## TaAu (P21/m, monoclinic), on the lattice of VAu
PBEsol results
calculated band gap: 0.00 eV

## V4FeW3 (Im-3m, cubic)
r2SCAN+rVV10 results
calculated band gap: 0.00 eV

## Ca2SiGeO6 (Pmc21, orthorhombic)
HSE06 results
calculated band gap: 5.78 eV

## LaAl4 (I4/mmm, tetragonal), on the lattice of SrAl4
TPSS results
calculated band gap: 0.00 eV